| crystal | symmetry | method | remark | result |
|---|---|---|---|---|
| monoclinic iridium phosphide IrP$_{2}$ | P2$_{1}$/c | r2SCAN+rVV10 | - | negative of the reaction energy for O$_{2}$ uptake 5.10 eV per molecule; O$_{2}$ mass uptake (step 1) 23.6 % |
| orthorhombic Ba$_{2}$Sb$_{2}$Te$_{5}$ | P2$_{1}$2$_{1}$2$_{1}$ | HSEsol | the crystal is unstable | negative of the reaction energy for O$_{2}$ uptake 5.54 eV per molecule |
| trigonal HgSeS$_{3}$ | P3$_{1}$ | DFT (r2SCAN) | the crystal is unstable | negative of the reaction energy for O$_{2}$ uptake 3.25 eV per molecule |
| monoclinic SbAsS$_{3}$ | P2$_{1}$/c | DFT (r2SCAN) | the crystal is unstable | negative of the reaction energy for O$_{2}$ uptake 3.85 eV per molecule |
| tetragonal sodium magnesium arsenide Na$_{2}$MgAs$_{2}$ | P4/mbm | r2SCAN+rVV10 | the crystal is unstable | negative of the reaction energy for O$_{2}$ uptake 10.78 eV per molecule |
| monoclinic K$_{2}$ZnSb$_{2}$Te$_{5}$ | P2$_{1}$/m | HSEsol | the crystal is unstable | negative of the reaction energy for O$_{2}$ uptake 4.32 eV per molecule |
| α-As2Te3 | C2/m | hybrid DFT (HSE06) | - | negative of the reaction energy for O$_{2}$ uptake 4.05 eV per molecule; O$_{2}$ mass uptake (step 1) 9.0 % |
| cubic perovskite SrFeO$_{3}$ | - | DFT (r2SCAN) | - | negative of the reaction energy for O$_{2}$ uptake 0.00 eV per molecule; O$_{2}$ mass uptake (step 1) 0.0 % |